MoO3, 2D slab, strained +1.2% along both in-plane axes by HSE06@PBE -> ionization potential 9.66 eV
4H-SiC by HSE06@PBE -> calculated minimum direct energy gap 4.400 eV; vs experimental value: SiC (3C, F-43m): smallest direct gap = 6.0 eV (298 K)
M'-LuTaO4 (P2/c), uniaxially strained by +2% along [010] by r2SCAN (remark: doubtful) -> electron band mass 2.04 m₀
Cs2LiLaBr6 (Fm-3m), in the unit cell of Cs2LiLaCl6 by PBE0@PBE -> calculated band-gap energy 6.15 eV
Sc3MnBC3 (Cm) by LDA (remark: doubtful: it includes the strain energy of another functional's geometry) -> formation energy from the elements -0.50 eV/atom
Fe8PtNi3 (P-3m1) by PBEsol -> formation energy from the elements 0.09 eV/atom
TiNbAlC (P-6m2), uniaxially strained by +2% along [0001] by PBEsol -> unit-cell edge length a 3.039 Å, lattice constant c 14.07 Å, density ρ 5.303 g/cc, mean distance to the closest neighbouring atom 2.314 Å, minimum first-shell coordination distance d_min of Al 2.896 Å, longest Al bond length in the first coordination shell 3.039 Å
Mo3ReS8 (P-6m2) by SCAN -> N(E) within ~0.4 eV of EF 0.237 states/eV per atom
Hf5Zr5Pt6 (Amm2), +1.5% (001) biaxial strain, out-of-plane dimension fixed by PBEsol -> N(E) within ~0.4 eV of EF 0.988 states/eV per atom, strain energy per atom 9.367 meV per atom, average in-plane stress (tensile positive) 5.179 GPa
Ta2O5 (I4/mmm) by PBE (remark: doubtful: it includes the strain energy of another functional's geometry) -> formation energy from the elements -2.74 eV/atom; vs experimental value: Ta2O5 (phase not stated): formation enthalpy = -2047 kJ/mol (298 K)
TaP (P-6m2) by PET-OMAD-S (machine-learned potential) -> elastic tensor component C44 190.8 GPa, ν (Hill average) 0.262, longitudinal wave velocity of the polycrystalline aggregate 5.527 km s⁻¹, aggregate shear-wave velocity VS 3.139 km s⁻¹, θD from the mean sound velocity 417.1 K
2H-GeC, from an initial WZ structure by PET-MAD-S 1.6 (machine-learned potential) -> V/N 11.9 Å³ per atom